First-principles data

With r2SCAN, we obtain for an In atom (bonded to 5 O; 2.33 Å from the defect) at an O vacancy holding one H (charge +1; as H on metal; the missing O was bonded to 3 In; nearest metals In at 2.0 Å, In at 2.1 Å, In at 2.3 Å, Zn at 3.1 Å and In at 3.1 Å) in amorphous InGaZnO4 (remark: such values missed their lab check, which had only other elements; a learned potential made the glass) a C_Q (e²qQ/h) of ¹¹⁵In of 311 MHz and an asymmetry parameter η of the electric field gradient tensor of 0.55.